Simulation summary

CoPt3 (space group Cmmm) by DFT-PBEsol (remark: doubtful) -> magnetocrystalline anisotropy energy (positive for an easy axis) 0.044 meV/atom, volumetric magnetocrystalline anisotropy K_mc (positive for easy axis, negative for easy plane) 0.502 MJ/m³ [experiment: CoPt3 (phase not stated): magnetic anisotropy constant = 0.38 MJ/m³ (uniaxial perpendicular Ku, polycrystalline MBE film grown on silica at 300 C)]
NiCo4Pd (space group P3m1), on the lattice of PtCo4Pd by DFT-PBEsol (remark: doubtful) -> magnetocrystalline anisotropy energy (positive for an easy axis) 0.077 meV/atom, volumetric magnetocrystalline anisotropy K_mc (positive for easy axis, negative for easy plane) 1.013 MJ/m³
Co3Ni (space group P-6m2, no. 187), external pressure of 16 GPa by DFT-PBEsol (remark: doubtful: differences from other cells or methods may come from unequal k-meshes, smearings or other settings) -> magnetocrystalline anisotropy energy (positive for an easy axis) 0.016 meV/atom, volumetric magnetocrystalline anisotropy K_mc (positive for easy axis, negative for easy plane) 0.264 MJ/m³
Fe2Al3 (space group P-3m1, no. 164), keeping the Fe2Ga3 lattice by DFT (LDA) (remark: doubtful) -> magnetocrystalline anisotropy energy (positive for an easy axis) 0.120 meV/atom, volumetric magnetocrystalline anisotropy K_mc (positive for easy axis, negative for easy plane) 1.421 MJ/m³, atomic orbital magnetic moment (most magnetic element) 0.061 μ_B
FePt3 (space group I4/mmm, no. 139), under biaxial strain of -0.75% in the (001) plane by DFT-PBEsol (remark: doubtful) -> magnetocrystalline anisotropy energy (positive for an easy axis) -0.099 meV/atom, volumetric magnetocrystalline anisotropy K_mc (positive for easy axis, negative for easy plane) -1.119 MJ/m³ [experiment: FePt3 (chemically disordered, Fm-3m): magnetic anisotropy constant = 0.006 MJ/m³ (film, uniaxial Ku, disordered by ion irradiation)]
MoCrPt6 (space group P4/mmm, no. 123) by DFT-PBEsol (remark: doubtful) -> magnetocrystalline anisotropy energy (positive for an easy axis) 0.080 meV/atom
FeIr3 (space group Pm-3m, no. 221) by DFT-PBEsol (remark: doubtful) -> magnetocrystalline anisotropy energy (positive for an easy axis) -1.414 meV/atom, volumetric magnetocrystalline anisotropy K_mc (positive for easy axis, negative for easy plane) -16.93 MJ/m³
Fe2Pt7 (space group P-31m, no. 162), uniaxially strained by +1.5% along [0001] by DFT-PBEsol (remark: doubtful) -> magnetocrystalline anisotropy energy (positive for an easy axis) -0.479 meV/atom, volumetric magnetocrystalline anisotropy K_mc (positive for easy axis, negative for easy plane) -5.290 MJ/m³
TaIrCo6 (space group P4/mmm) by DFT-PBEsol (remark: doubtful) -> magnetocrystalline anisotropy energy (positive for an easy axis) 0.105 meV/atom, volumetric magnetocrystalline anisotropy K_mc (positive for easy axis, negative for easy plane) 1.477 MJ/m³
VIrCoNi (space group Pmmm, no. 47) by DFT-PBEsol (remark: doubtful) -> magnetocrystalline anisotropy energy (positive for an easy axis) -0.047 meV/atom, volumetric magnetocrystalline anisotropy K_mc (positive for easy axis, negative for easy plane) -0.647 MJ/m³
Mn2PtPdNi2 (space group P4/mmm), at 4 GPa by DFT-PBEsol (remark: doubtful) -> magnetocrystalline anisotropy energy (positive for an easy axis) 0.231 meV/atom, volumetric magnetocrystalline anisotropy K_mc (positive for easy axis, negative for easy plane) 2.930 MJ/m³
FePt2Zn (space group P4/mmm, no. 123), (001) in-plane biaxial strain of +2.4%, no out-of-plane cell relaxation by DFT (LDA) (remark: doubtful) -> magnetocrystalline anisotropy energy (positive for an easy axis) 0.045 meV/atom, volumetric magnetocrystalline anisotropy K_mc (positive for easy axis, negative for easy plane) 0.521 MJ/m³
CrIr7 (space group Fm-3m, no. 225), under biaxial strain of +1.5% in the (111) plane by DFT-PBEsol (remark: doubtful) -> magnetocrystalline anisotropy energy (positive for an easy axis) 0.002 meV/atom
Pt4Ni3Ga (space group I4/mmm, no. 139) by DFT-PBEsol (remark: doubtful) -> magnetocrystalline anisotropy energy (positive for an easy axis) -0.080 meV/atom, volumetric magnetocrystalline anisotropy K_mc (positive for easy axis, negative for easy plane) -0.977 MJ/m³
Pd6NiBi (space group P4/mmm, no. 123), under uniaxial strain of +2% in the [001] direction, other dimensions fixed by DFT-PBEsol (remark: doubtful) -> magnetocrystalline anisotropy energy (positive for an easy axis) -0.056 meV/atom
CrPd2Ag (space group P4/mmm), at 16 GPa by DFT-PBEsol (remark: doubtful: differences from other cells or methods may come from unequal k-meshes, smearings or other settings) -> magnetocrystalline anisotropy energy (positive for an easy axis) -0.002 meV/atom, volumetric magnetocrystalline anisotropy K_mc (positive for easy axis, negative for easy plane) -0.022 MJ/m³
MnCu3Al2 (space group P4/mmm) by DFT-PBEsol (remark: not the ground state; doubtful) -> magnetocrystalline anisotropy energy (positive for an easy axis) -0.002 meV/atom, volumetric magnetocrystalline anisotropy K_mc (positive for easy axis, negative for easy plane) -0.026 MJ/m³
YCrNi6 (space group P4/mmm) by DFT-PBEsol (remark: doubtful) -> magnetocrystalline anisotropy energy (positive for an easy axis) 0.000 meV/atom, volumetric magnetocrystalline anisotropy K_mc (positive for easy axis, negative for easy plane) 0.000 MJ/m³
Co2PtNi (space group Pmmm, no. 47) by DFT (LDA) (remark: doubtful) -> magnetocrystalline anisotropy energy (positive for an easy axis) 0.567 meV/atom, volumetric magnetocrystalline anisotropy K_mc (positive for easy axis, negative for easy plane) 7.968 MJ/m³
Sc3CoIn2 (space group P4/mmm, no. 123), external pressure of 15 GPa by DFT-PBEsol (remark: doubtful: differences from other cells or methods may come from unequal k-meshes, smearings or other settings) -> magnetocrystalline anisotropy energy (positive for an easy axis) 0.001 meV/atom, volumetric magnetocrystalline anisotropy K_mc (positive for easy axis, negative for easy plane) 0.006 MJ/m³
Ir3Co4Ni (space group P4mm, no. 99) by DFT-PBEsol (remark: doubtful: differences from other cells or methods may come from unequal k-meshes, smearings or other settings) -> magnetocrystalline anisotropy energy (positive for an easy axis) -0.242 meV/atom, volumetric magnetocrystalline anisotropy K_mc (positive for easy axis, negative for easy plane) -3.284 MJ/m³
FePtZnCu (space group I-4m2, no. 119) by DFT-PBEsol (remark: doubtful) -> magnetocrystalline anisotropy energy (positive for an easy axis) -0.351 meV/atom
MnFe4Co2Pt (space group I4/mmm, no. 139) by rVV10 (remark: doubtful) -> magnetocrystalline anisotropy energy (positive for an easy axis) 0.259 meV/atom, volumetric magnetocrystalline anisotropy K_mc (positive for easy axis, negative for easy plane) 3.297 MJ/m³
VMnIrRh (space group Pmmm, no. 47), under biaxial strain of +3% in the (001) plane by DFT (LDA) (remark: doubtful) -> magnetocrystalline anisotropy energy (positive for an easy axis) -0.149 meV/atom, volumetric magnetocrystalline anisotropy K_mc (positive for easy axis, negative for easy plane) -1.849 MJ/m³
Co4PtFe (space group Pmm2) by DFT-PBEsol (remark: doubtful) -> magnetocrystalline anisotropy energy (positive for an easy axis) 0.090 meV/atom, volumetric magnetocrystalline anisotropy K_mc (positive for easy axis, negative for easy plane) 1.255 MJ/m³
FeCoAl2 (space group I41/amd) by DFT (LDA) -> magnetocrystalline anisotropy energy (positive for an easy axis) -0.003 meV/atom, volumetric magnetocrystalline anisotropy K_mc (positive for easy axis, negative for easy plane) -0.042 MJ/m³, atomic orbital magnetic moment (most magnetic element) 0.024 μ_B, total energy with respect to the P4/mmm configuration with 33% unlike-atom pairs -2.239 meV/atom, Poisson's ratio (Voigt–Reuss–Hill average) 0.245, polycrystalline P-wave velocity 7.691 km s⁻¹
Pd6NiAg (space group P4/mmm), +0.5% uniaxial strain along [001] by DFT-PBEsol (remark: doubtful: differences from other cells or methods may come from unequal k-meshes, smearings or other settings) -> magnetocrystalline anisotropy energy (positive for an easy axis) -0.018 meV/atom, volumetric magnetocrystalline anisotropy K_mc (positive for easy axis, negative for easy plane) -0.205 MJ/m³
MnCuS2 (space group R-3m, no. 166) by DFT-PBEsol (remark: doubtful) -> magnetocrystalline anisotropy energy (positive for an easy axis) -0.104 meV/atom, volumetric magnetocrystalline anisotropy K_mc (positive for easy axis, negative for easy plane) -1.066 MJ/m³
Y3FeIn5 (space group P-62m, no. 189) by DFT-PBEsol (remark: not the ground state; doubtful) -> magnetocrystalline anisotropy energy (positive for an easy axis) 0.109 meV/atom, atomic orbital magnetic moment (most magnetic element) 0.181 μ_B
W2FeB2 (space group P4/mbm), +0.5% uniaxial strain along [001] by DFT-PBEsol (remark: doubtful) -> magnetocrystalline anisotropy energy (positive for an easy axis) 0.102 meV/atom, volumetric magnetocrystalline anisotropy K_mc (positive for easy axis, negative for easy plane) 1.583 MJ/m³
CoAg (space group R-3m, no. 166), external pressure of 8 GPa by DFT-PBEsol (remark: doubtful) -> magnetocrystalline anisotropy energy (positive for an easy axis) -0.089 meV/atom, volumetric magnetocrystalline anisotropy K_mc (positive for easy axis, negative for easy plane) -1.090 MJ/m³
CoPd (space group Pmma), -1.5% biaxial strain in the (001) plane by DFT-PBEsol (remark: doubtful) -> magnetocrystalline anisotropy energy (positive for an easy axis) 0.026 meV/atom, volumetric magnetocrystalline anisotropy K_mc (positive for easy axis, negative for easy plane) 0.328 MJ/m³